DFT results

| formula | case | functional | remark | initial-state Ga 1s core-level binding energy shift relative to the Ga average in the defect-free film [eV] | ΔEB(Ga 1s, initial state) with respect to the same site in the defect-free cell [eV] |
|---|---|---|---|---|---|
| low-density non-crystalline InGaZnO4 (mass density 4.75 g/cm³) | Ga atom (bonded to 4 O; 3.92 Å from the defect) at an O vacancy holding one H (charge +1; as H on metal; the missing O was bonded to 1 In, 1 Ga and 1 Zn; nearest metals Zn at 1.8 Å, Ga at 2.2 Å, In at 2.2 Å, Ga at 3.2 Å and Zn at 3.7 Å) | r²SCAN | not checked against measurements; a learned potential made the glass; without the cell's charged background, about 0.2 eV higher per unit of positive charge; with the core hole its sign may differ | 0.44 | 0.15 |